Simulation summary

Q: What does r2SCAN+rVV10 give for Nb2WSeS5 (Cm)?
A: The energy per unit area required to peel a layer from the bulk is 23.9 meV Å⁻², the energy per atom required to isolate a layer from the bulk is 75 meV per atom, the E_exf (lower-energy stacking) is 24.1 meV Å⁻², the single-layer electronic density of states at the Fermi energy is 0.58 per eV per atom and the work function difference ΔΦ between the two faces of the monolayer is 0.13 eV.

Q: What does r²SCAN give for the tetragonal Al8Ge(110) surface (I4/mmm, No. 139) (terminated by a half-occupied layer of Al2Ge, with 3 Al beneath)?
A: The specific surface energy is 0.94 J/m².

Task: estimate the r2SCAN with HSE06 band edges result for Cl on the O site in monoclinic InTa(PO4)2(SO4) (Cc, No. 9) (4a position with (x, y, z) = (0.44, 0.45, 0.36)).
Answer: unpaired electron number in the q = +1 state 0.00, unpaired electron number in the q = 0 state 1 and unpaired electron number in the q = -1 state 0.00

Q: What does r2SCAN with HSE06 band edges give for F on Se's site in ZnAlAsSe (R3m)?
A: The E(+/−) - E_VBM is 1.69 eV and the E_CBM - E(+/−) is 0.73 eV.

Q: What does r2SCAN with HSE06 band edges give for Be on the B site in monoclinic Ba2Ca(BO3)2 (C2/m, No. 12) (remark: further charges may be stable)?
A: The ZPL energy for electron capture by the 0 charge state is 4.32 eV, the Franck–Condon relaxation energy on electron trapping by the 0 charge state is 1.24 eV, the mean phonon energy E_ph for capture of an electron by the 0 charge state is 65 meV, the Huang–Rhys factor (lower bound) for electron capture in the 0 charge state is 19.1, the classical NMP barrier (e⁻ capture, initial charge state 0) is 1.92 eV and the PL band maximum ħω_max for radiative capture of a CBM electron in charge state 0 is 3.09 eV.

Task: estimate the r2SCAN+rVV10 result for the tetragonal CdZnTe2(001) surface (P-4m2, No. 115) (terminated by a half-occupied layer of Cd, with Te beneath, from the bulk band edges).
Answer: E_vac − E_CBM 3.73 eV

Q: What does r2SCAN+rVV10 with HSE06 band edges give for Li on In's site in K2LiInAs2 (Cmce) (remark: further charges may be stable)?
A: The E(−/2−) - E_VBM is 0.53 eV and the E_CBM - E(−/2−) is 0.88 eV.

Q: What does r2SCAN with HSE06 band edges give for Sr on the Ag site in delafossite silver gallate (R-3m, No. 166) (reservoirs: phases into which the host would decompose) (remark: further charges may be stable)?
A: The E_form at the VBM (q = +1) is 1.67 eV and the E_form at the VBM (q = 0) is 3.65 eV.

Task: estimate the r2SCAN with HSE06 band edges result for Mn on the Mg site in cubic MgZn7Se8 (F-43m, No. 216) (remark: Its formation energy is below zero at every Fermi level, so either the crystal takes up this defect in bulk, or a competing phase that would limit it isn't listed).
Answer: unpaired electron number in the q = 0 state 5

Q: What does r2SCAN+U give for the (130) surface of MgFe2O4 (Cmcm) (ending in O over Mg, from the bulk band edges)?
A: The ionization potential is 5.38 eV.

Q: What does r²SCAN give for the rhombohedral NdAu3Al7(01-12) surface (R-3c, No. 167) (terminated by a half-occupied layer of Al, with Au beneath and, on the other side, terminated by a half-occupied layer of Al, with Al and AuAl beneath)?
A: The γ_avg is 1.42 J/m² and the average of the principal surface stresses (mean of both faces, tension positive) is 0.9 N/m.

Task: estimate the r2SCAN with HSE06 band edges result for a Rb self-interstitial in monoclinic rubidium dihydrogen phosphite (P2_1/c, No. 14) (reservoirs: phases into which the host would decompose) (remark: further charges may be stable).
Answer: E_form at the VBM (q = +1) -2.49 eV

Task: estimate the HSE06 result for the tetragonal K4ThMo4O16(101) surface (I4_1/a, No. 88) (terminated by O (out of KO), with K (out of KMo), Mo (out of KMo), 2 O, O, O, K (out of KO) and 2 O beneath, from the bulk band edges).
Answer: ionization potential 7.78 eV

Task: estimate the r2SCAN with HSE06 band edges result for O on the As site in monoclinic Zn2Si2SbAs3 (C2, No. 5) (4c site (0.25, 0.27, 0.74), most favorable growth conditions for this defect).
Answer: formation energy for E_F in the middle of the band gap 2.40 eV

Task: estimate the r2SCAN with HSE06 band edges result for Zr on the La site in monoclinic La(CN2)Cl (P2_1/m, No. 11) (reservoirs: phases into which the host would decompose).
Answer: E_form at the VBM (q = +1) 0.44 eV, E_form at the VBM (q = 0) 3.71 eV, E_form at the VBM (q = -1) 7.20 eV, E_form at the VBM (q = -2) 11.62 eV and E_form at the VBM (q = -3) 14.96 eV

Q: What does r²SCAN give for a chemically disordered alloy of MgxPt1−xS (x = 0.633) (Fm-3m, No. 225) (remark: The cell didn't keep the structure that is given, since its atoms moved up to 2.1 Å from their sites and it was strained by 6%, so its values are those of a distorted form)?
A: The mean Mg–S bond distance in the given structure is 2.90 Å and the mean Pt–S bond distance in the given structure is 2.71 Å.

Task: estimate the r2SCAN+U result for the cubic Rb2NaMoF6(100) surface (Fm-3m, No. 225) (terminated by a half-occupied layer of Rb, with F beneath).
Answer: local magnetic moment of the topmost Mo atoms 1.71 μ_B

Q: What does HSE06 give for Be on the Hf site in polar orthorhombic hafnium dioxide (Pca2_1, No. 29)?
A: The E(0/2−) - E_VBM is 1.55 eV and the E_CBM - E(0/2−) is 4.53 eV.

Task: estimate the DD-RSH-CAM result for interstitial Hf in BaHfN2 (P4/nmm) (remark: further charges may be stable).
Answer: E(4+/3+) - E_VBM 2.51 eV, E_CBM - E(4+/3+) 0.10 eV, E(3+/2+) - E_VBM 2.56 eV, E_CBM - E(3+/2+) 0.06 eV, E(2+/+) - E_VBM 2.59 eV and E_CBM - E(2+/+) 0.02 eV

Q: What does HSE06 give for the rhombohedral Sr3NiPtO6(10-11) surface (R-3c, No. 167) (O-terminated, with SrNi beneath, from the bulk band edges)?
A: The E_vac − E_CBM is 0.76 eV.

Q: What does r²SCAN give for the (101) surface of Fe3Co4Ga (P4/mmm) (ending in half a plane of Fe over 2 Co)?
A: The local magnetic moment of the topmost Fe atoms is 3.09 μ_B and the local magnetic moment of the topmost Co atoms is 1.82 μ_B.

Task: estimate the r2SCAN+rVV10 result for the monoclinic PdH2S4O14(001) surface (P2_1/c, No. 14) (O-terminated, with O and O beneath).
Answer: local magnetic moment of the topmost Pd atoms 0.00 μ_B

Q: What does r²SCAN give for B on the N site neighboring Be on the B site in h-boron nitride (P6_3/mmc, No. 194)?
A: The association energy (B_N^0 + Be_B^0 -> (B_N-Be_B)^0, > 0 is attractive) is 2.11 eV, the association energy (B_N^0 + Be_B^- -> (B_N-Be_B)^-, > 0 is attractive) is 0.13 eV and the association energy (B_N^- + Be_B^- -> (B_N-Be_B)^2-, > 0 is attractive) is -0.92 eV.

Q: What does r2SCAN+rVV10 give for a chemically disordered alloy of MoxPt1−xS2 (x = 0.85) (R3m, No. 160)?
A: The average Mo–S nearest-neighbor distance is 2.41 Å and the average Pt–S nearest-neighbor distance is 2.54 Å.

Q: What does HSE06 give for Bi on Si's site next to Se on Si's site in diamond cubic Si (Fd-3m)?
A: The association energy (Bi_Si^+ + Se_Si^0 -> (Bi_Si-Se_Si)^+, > 0 is attractive) is 0.96 eV and the association energy (Bi_Si^0 + Se_Si^0 -> (Bi_Si-Se_Si)^0, > 0 is attractive) is 1.05 eV.

Task: estimate the r²SCAN result for the (110) surface of L12 TiAl3 (Pm-3m) (ending in half a plane of Al over TiAl).
Answer: work function φ 4.22 eV

Q: What does HSE06 give for In on the Zn site neighboring Si on the Zn site in wurtzite zinc monoxide?
A: The total magnetisation (charge state +3) is 0 μ_B.

Q: What does HSE06 give for W on Nb's site in Ba2LaNbO6 (C2/m) (remark: further charges may be stable)?
A: The E(+/0) - E_VBM is 3.75 eV, the E_CBM - E(+/0) is 0.83 eV, the E(0/−) - E_VBM is 4.33 eV and the E_CBM - E(0/−) is 0.25 eV.

Q: What does r2SCAN with HSE06 band edges give for Mg on the Cu site in orthorhombic RbCu2VS4 (Ama2, No. 40) (4a site (0, 0, 0.26), most favorable growth conditions for the defect)?
A: The E_form at the VBM (q = +1) is 0.12 eV and the E_form at the VBM (q = 0) is 1.15 eV.

Task: estimate the HSE06 result for Cr on the Zn site in trigonal BaSrZn2O2Se2 (P3m1, No. 156) (on the 1c lattice site with fractional coordinates 2/3, 1/3, 0.77).
Answer: E(2+/+) - E_VBM 0.46 eV, E_CBM - E(2+/+) 2.67 eV, E(+/0) - E_VBM 1.35 eV, E_CBM - E(+/0) 1.79 eV, E(0/−) - E_VBM 3.08 eV and E_CBM - E(0/−) 0.05 eV

Q: What does HSE06 give for an O-site vacancy in α-selenious anhydride (remark: further charges may be stable; The perfect crystal gains by a distortion that a defect or a carrier set off in another calculation, so it is probably unstable at 0 K, and these numbers are for the undistorted form)?
A: The E(2+/+) - E_VBM is 1.54 eV, the E_CBM - E(2+/+) is 3.53 eV, the E(+/0) - E_VBM is 1.66 eV and the E_CBM - E(+/0) is 3.41 eV.

Task: estimate the r2SCAN+rVV10 result for monoclinic ZnIn2TeS3 (P2/m, No. 10).
Answer: layer thickness between outermost atomic planes 10.24 Å, bulk interlayer spacing 12.94 Å and closest atomic contact between neighboring layers 3.95 Å